According to transition-state theory on rev-vdW-DF2//r2SCAN+rVV10 (no better than guessing on published processes), the initial uptake of MoO2Cl2 after the inhibitor (dimethylamino)trimethylsilane (100 Pa; a full layer wherever it stays) on TiN(111), with a full layer of NH in the places of the next N versus amorphous HfO2 with 6.7 OH per nm² (p_precursor = 10 Pa) (remark: this method missed its lab check on sticking probabilities; first steps on ideal surfaces, not a film's selectivity; one patch of a glass that a learned potential made; the limits are for a further step that takes 1 s or no time; this approach missed its lab check on selectivity) has a lower limit of log10 of the uptake rate on NH-covered TiN over that on HfO2 (250 °C) of -2.1 and a upper limit of log10 of the uptake rate on NH-covered TiN over that on HfO2 (250 °C) of 1.0.
According to HSE06-D3(BJ)//r2SCAN+rVV10, the etch step (*Si)3Si• + COF2(g) → (*Si)3SiF + COF(g) (the dangling bond taking F from COF2) on hydrogen-terminated silicon (111) with one Si-H bond per top-layer atom (1.15 nm² supercell) (remark: this method missed its lab check on barriers; a lower path may exist; semilocal DFT tends to lower or remove radicals' barriers) has an activation energy from the adsorbed state of 1.37 eV, a barrier height relative to the separated reactants of 1.18 eV, a reverse barrier from the adsorbed products of 1.69 eV and an overall energy barrier (largest increase from any state to a subsequent one, including desorption) of 1.37 eV.
At the rev-vdW-DF2 level, an adlayer of acac on Ru(10-15) (1.35 nm² cell, acac: acetylacetonate) (remark: a forced packing, past saturation) shows a work function for an areal density of 5.2 adsorbates per nm² of 4.64 eV and an average net Bader charge on each adsorbate at 5.2 nm^-2 of -0.57 e.
According to DFT (LDA), La-substituted Ga0.75Sc0.25N in the layered hexagonal phase, kept flat, with La at 2.08% cation-site occupancy (no applied stress, one SQS realization with cell contents Ga35Sc12LaN48) (remark: not checked against measurements) has an energy difference from the wurtzite phase, E − E_wurtzite of 252.5 meV per formula unit.
At the ωB97M-V//ωB97X-D3(BJ) level, the dissociative attachment process e + WCl5(C2H4) → Cl⁻ + WCl4(C2H4) in the gas phase (remark: not checked against measurements; a ground state's spin is unsure) shows a 0 K thermochemical threshold energy of -1.01 eV.
At the CCSD(T)//ωB97X-D3(BJ) level, gaseous ZnBrI (name: bromoiodozinc) (remark: not checked against measurements; probably a little low, as the bonds to iodine come out too short) shows a vertical EA of 0.40 eV and an anion VDE of 2.31 eV.
According to scalar-relativistic r2SCAN, the boron–carbon neutral-atom pair in isolation (lowest potential curve found, separated-atom asymptote set to zero) (remark: not checked against measurements) has an interatomic potential energy U(r) at r = 1.2 Å of -3.117 eV.
At the DD-PBE0 on HSE06 geometries level, interstitial N in InGaZnO4 (P2/m) (Ga and Zn ordered in rows, charge +2, spin 1/2, about Cs symmetry, nucleus: Ga with 5 O at 1.83 to 2.09 Å, 2.47 Å from the atom with the most spin) (remark: the sign means little, as η is near 1) shows a nuclear quadrupole coupling constant (NQCC) of gallium-69 of -36.2 MHz.
According to CCSD(T)//ωB97X-D3(BJ), the gas-phase DEA reaction MoHF4 + e⁻ → MoHF3⁻ + F (remark: not checked against measurements) has a 0 K thermochemical threshold energy of 2.33 eV.
According to RPBE-D3//r2SCAN+rVV10, HCl on dehydrated amorphous SiO2 with strained, exposed Si and 1.4 free OH/nm² (0.69 intact molecules per nm²) (remark: the same calculation in r2SCAN+rVV10 missed its lab check; one small patch, and a learned potential made the glass; the surface is metastable, as it has a lower form) has an adsorption energy E_ads (negative = exothermic) of -0.36 eV.
According to r2SCAN+rVV10, wurtzite-structure AlN with 6.25% cation-site occupancy by zirconium and 2.08% charge-compensating metal-site vacancies ((0001) epitaxial film, +2% biaxial strain, alloy modeled by one Al44Zr3N48 SQS) has an effective CN of Al of 4.0, an average bond length of Al of 1.910 Å, an effective CN of Zr of 4.0, an average bond length of Zr of 2.078 Å, an effective CN of N of 3.9 and an average bond length of N of 1.916 Å.
According to PBEsol + Kubo-Greenwood, Ni randomly substituted for Si in Ni2Si (Pnma) (mean over directions with stationary atoms, defect-to-lattice-site ratio 12.0:100, or 36% of the silicon positions) (remark: not checked against measurements; a cell changed shape, which a film might not allow) has a residual (zero-temperature) resistivity of 61.0 μΩ-cm and a residual resistivity per unit defect concentration of 5.1 μΩ cm per % of sites.
At the RPBE//r2SCAN+rVV10 level, the reaction toluidine → C7H8N* + H* (by C-H scission, on the surface's metal atoms; toluidine = p-toluidine) on bare TiN(100) (1.16 nm² cell) (remark: r2SCAN+rVV10 missed its lab check on barriers) shows an activation barrier from the adsorbed state of 1.57 eV and a TS energy relative to separated reactants of 1.86 eV.
At the LAK + Landauer transport level, the bcc Mo(110) / I4/mmm Al4Ca(100) junction (from bottom to top, interface supercell of 21:3 surface cells, strain no more than 0.8%, close-packed rows 9° off those of the crystal before) (remark: the same calculation in r2SCAN missed its lab check on sharp joins of pure metals; an idealized interface) shows a RA product of 2.97 fΩ m², a 1 − T̄ for electrons incident from the lower Mo (T̄ = mean transmission probability) of 80.5 %, a mean interface reflection probability for electrons from the upper Al4Ca of 49.3 % and a Landauer conductance per unit area of 0.2185 ×10¹⁵ S/m².
At the ωB97X-D3(BJ) level, gaseous PdOBr⁻ (triplet, anion of: bromooxopalladium) shows a harmonic normal-mode frequency no. 1 of 4 counted from the lowest of 90 cm-1, a harmonic normal-mode frequency no. 2 of 4 counted from the lowest of 92 cm-1, a harmonic normal-mode frequency no. 3 of 4 counted from the lowest of 218 cm-1 and a harmonic normal-mode frequency no. 4 of 4 counted from the lowest of 742 cm-1.
According to HSE06 ΔSCF on r2SCAN geometries, an amorphous oxide with a metal composition of In:Ga:Zn = 1:2:1 (defect-free quenched configuration #4) (remark: such values missed their lab check; a learned potential made the glass) has a change in the average core-level separation E_b(O 1s) − E_b(In 3d) compared with the In2O3 crystal of 0.09 eV, a shift in the mean binding-energy separation (O 1s minus Ga 2p) with respect to crystalline β-Ga2O3 of -0.25 eV and a change in the average core-level separation E_b(O 1s) − E_b(Zn 2p) compared with the ZnO crystal of -0.21 eV.
At the ωB97M-V//PBE0-D3(BJ) level, the gas-phase reaction ZnCl(NiPr2) → ZnHCl + iPrN=CMe2 (remark: not checked against measurements) shows a ΔrH(298 K) of 78.4 kJ/mol, a free energy change ΔG for the reaction at 298 K, 1 bar of 30 kJ/mol, a free energy change ΔG for the reaction at 500 K, 1 bar of -4 kJ/mol and a free energy change ΔG for the reaction at 700 K, 1 bar of -39 kJ/mol.
According to LAK on r2SCAN geometries, an O atom (bonded to 2 In, 1 Ga and 1 Zn at 1.87 to 2.61 Å) in amorphous oxide with a metal composition of In:Ga:Zn = 2:2:1 (defect-free quenched configuration #8) (remark: such values missed their lab check; a learned potential made the glass) has a C_Q (e²qQ/h) of ¹⁷O of -2.63 MHz.
According to ωB97X-D3(BJ), gaseous WOBr4 (name: tetrabromooxotungsten) has a zero-point vibrational energy of 0.194 eV, a smallest harmonic wavenumber of 26 cm-1 and a highest vibrational frequency in the harmonic approximation of 1114 cm-1.
According to TASK on r2SCAN geometries, the 4H polytype of SiC (P6₃mc) with germanium substituted for 2.08% of its silicon atoms (1.0×10²¹ dopants per cm³) (periodic neutral impurity centers of 3m symmetry, hexagonal site with a first shell of 4 C, pristine r2SCAN lattice vectors, non-SOC calculation) (remark: not checked against measurements; another form is close in energy, and other methods may prefer it) has a number of itinerant carriers in the host bands per dopant of 0.00.
According to optB88-vdW//rev-vdW-DF2, Mo/N-terminated β-Mo2N(001) with adsorbed MoF4 (remark: the same calculation in rev-vdW-DF2 missed its lab check on binding energies) has a free energy of adsorption with harmonic vibrational contributions at 200 °C and 10 Pa of -3.77 eV, a free energy of adsorption with harmonic vibrational contributions at 300 °C and 10 Pa of -3.45 eV and a free energy of adsorption with harmonic vibrational contributions at 400 °C and 10 Pa of -3.12 eV.
At the DFT-r2SCAN level, a Si dangling bond backed by two O and one Si near the SiO2/Si(110) interface (1.4 Å into the amorphous SiO2 from interface 1, total charge 0, reaction: Si-H + H2O → Si-OH + H2) (remark: one path at one site in one model; the products have a lower arrangement; not checked against measurements) shows an E_FS relative to isolated neutral passivated site + H2O(g) of -0.51 eV.
According to r2SCAN+rVV10, initially clean NiAl(110) after adsorption of 8.7 S atoms per nm² (surface unit cell of 0.92 nm²) (remark: a rebuilt layer, which a real surface needn't reach) has a pre-modification mean Bader charge of surface Ni that becomes bonded to 2 added S of -1.81 e, a post-modification mean Bader charge of surface Ni bound to 2 added S of -0.89 e, a ⟨d(Ni–Al)⟩ of the intact back bonds before modification for surface Ni bonded to 2 of the added S atoms of 2.443 Å and a mean bond distance from surface Ni carrying 2 added S to its back-bonded Al neighbours, intact bonds, after modification of 2.511 Å.
According to optB88-vdW//rev-vdW-DF2, the elementary step Ta(CH3O)3(ad) → Ta(CH3O)2(ad) + CH3O(ad) on ε-TaN(10-11) terminated by N atoms (remark: this method puts whole depositions too far uphill) has an energy of reaction with all species adsorbed separately of -0.39 eV.
At the ωB97M-V//ωB97X-D3(BJ) level, gaseous BH(SiH3) (name: hydrido(silyl)boron) (remark: not checked against measurements) shows an AIE of 7.45 eV.
At the r2SCAN+rVV10//rev-vdW-DF2 level, the reaction CCCC* → CCC* + C* on Al-terminated θ-CuAl2(001) (remark: not checked against measurements; the surface itself rearranges) shows an energy of reaction with all species adsorbed separately of 0.33 eV.
At the RPBE//r2SCAN+rVV10 level, the reaction AlH3(NMe3) → AlH2(NMe3)* + H* (AlH3(NMe3) = trihydrido(trimethylamine)aluminium) on bare Cu(111) slab (0.88 nm² surface unit cell) (remark: not checked against measurements) shows a reaction energy from the separated reactants to the adsorbed products, with the surface annealed of -0.62 eV.
At the CCSD(T)//ωB97X-D3(BJ) level, the gas-phase dissociative electron attachment e⁻ + AsOCl → AsO⁻ + Cl (remark: not checked against measurements) shows a 0 K thermochemical threshold energy of 2.13 eV.
According to r2SCAN+rVV10 on rescaled rev-vdW-DF2 geometries, a single Cu-for-Si substitution 0.4 Å under the terminating Sc plane of ScSi(010) (axes c < a < b) (remark: the same calculation in rev-vdW-DF2 missed its lab check on pure metals) has an energy to replace one silicon atom with copper using the elemental solids as reservoirs of 1.05 eV.
At the PBEsol with spin-orbit coupling level, a monolayer of NbOCl2 isostructural with NbOI2 (at +4% strain along the metal-oxygen chain axis with the other axis held, relaxed from a polar start) (remark: not checked against measurements) shows a VBM at S relative to the vacuum level above of -5.859 eV and an E_CBM at Y w.r.t. the vacuum above the top surface of -4.752 eV.
According to rev-vdW-DF2, an ordered monolayer of the thiol C11H24S (R-SH → RS* + H*, R = undecyl, H* on a surface anion) on alpha-phase Al2O3 with a clean exposed (0001) plane (2.56 molecules per square nanometre, with 1 in the computational cell) (remark: this kind of calculation missed its lab check) has a monolayer thickness d between the uppermost atoms of the uncoated substrate and of the molecules, neglecting H of 8.0 Å.
According to r2SCAN + transition-state theory with a kT/h prefactor, an N dangling bond (backed by two Ga and one Al) near the interface of Si3N4 on the polar faces of Al0.25Ga0.75N (1.0 Å into the Al0.25Ga0.75N from interface 2, the N face, (000-1), of Al0.25Ga0.75N against Si3N4, total charge 0, reaction: N-H + H′2 → N-H′ + HH′) (remark: one path at one site in one model; an end point may not be fully relaxed; more than one step, with one saddle converged; not checked against measurements) has an order of magnitude, log10(k/s⁻¹), of the forward rate with zero-point vibrational energy correction at 125 °C of -6.8 and an order of magnitude, log10(k/s⁻¹), of the forward rate with zero-point vibrational energy correction at 400 °C of 1.5.